Sc3Pt2Ga4 (space group C2/m, no. 12)
functional: r2SCAN
C46: -4.4 GPa

Ba4ZnIn3 (space group P4/mmm, no. 123)
functional: r2SCAN
C11: 35.6 GPa
C12: 17.8 GPa
C13: 18.4 GPa
C33: 36.6 GPa
C44: 21.4 GPa
C66: 21.7 GPa

CsAc(CO3)2 (space group C2/c, no. 15)
functional: r2SCAN
C44: 10.3 GPa
C55: 14.6 GPa
C66: 53.6 GPa
C15: 5.2 GPa
C25: -1.4 GPa
C35: 6.8 GPa

MoNi3 (space group Pmmn, no. 59)
functional: r2SCAN
C11: 442 GPa
C12: 145 GPa
C13: 162 GPa
C22: 444 GPa
C23: 190 GPa
C33: 422 GPa

BaAg2SnF8 (space group P2/m, no. 10)
functional: r2SCAN
C44: 9.5 GPa
C55: 11.4 GPa
C66: 10.7 GPa
C15: -9.6 GPa
C25: -5.9 GPa
C35: -12.6 GPa

Ca5Pt2Sn (space group I4/mcm)
functional: r2SCAN
C11: 68.6 GPa
C12: 38.9 GPa
C13: 30.3 GPa
C33: 56.0 GPa
C44: 23.9 GPa
C66: 27.3 GPa

Ca2PtCu (space group P21/m)
functional: r2SCAN
C11: 85.6 GPa
C12: 43.4 GPa
C13: 32.6 GPa
C22: 90.9 GPa
C23: 40.0 GPa
C33: 77.3 GPa

K2NiWO2(PO4)2 (space group P4_12_12, no. 92)
functional: r²SCAN+U
C11: 130 GPa
C12: 56.8 GPa
C13: 50.9 GPa
C33: 152 GPa
C44: 50.9 GPa
C66: 53.5 GPa

NaNdS2 (space group R-3m, no. 166)
functional: r2SCAN
C11: 104 GPa
C12: 28.5 GPa
C13: 22.8 GPa
C33: 60.5 GPa
C44: 23.8 GPa
C14: 2.4 GPa

Rb3FeO3 (space group C2/m)
functional: r²SCAN+U
C44: 16.3 GPa
C55: 24.6 GPa
C66: 10.9 GPa
C15: -4.4 GPa
C25: -0.3 GPa
C35: 2.4 GPa

LaMn2C2 (space group Fddd, no. 70)
functional: r2SCAN
C44: 26.3 GPa
C55: 90.7 GPa
C66: 12.3 GPa

PtSi3P2 (space group P1)
functional: r2SCAN
C24: -30.5 GPa
C25: -27.1 GPa
C26: 13.6 GPa
C34: 18.0 GPa
C35: 16.8 GPa
C36: -8.3 GPa

Bi3Te4O10Cl5 (space group C2/m, no. 12)
functional: r²SCAN+rVV10
C46: -10.1 GPa

Mn5Al2B2 (space group Cmce)
functional: r2SCAN
C44: 96.7 GPa
C55: 108 GPa
C66: 76.9 GPa

gadolinium scandate (space group Imma, no. 74)
functional: r2SCAN
C44: 81.5 GPa
C55: 53.8 GPa
C66: 79.1 GPa

MgTi3N (space group Pm-3m)
functional: r2SCAN
C11: 256 GPa
C12: 95.5 GPa
C44: 89.4 GPa